Crystal & Space group & Functional & Result \\
\hline
ZrWN₂ & No. 156 & GGA-PBE & density 11.23 g cm⁻³; average nearest-neighbor distance ⟨d_NN⟩ 2.225 Å; cell length a 2.960 Å; lattice constant c 23.61 Å; ⟨d_NN⟩ (Zr site, 6-fold coordination) 2.318 Å \\
Pb₂Si₃C₅ & No. 156 & GGA-PBE & density 6.838 g cm⁻³; average nearest-neighbor distance ⟨d_NN⟩ 1.986 Å; cell length a 3.351 Å; lattice constant c 13.96 Å; ⟨d_NN⟩ (Pb site, 4-fold coordination) 2.198 Å \\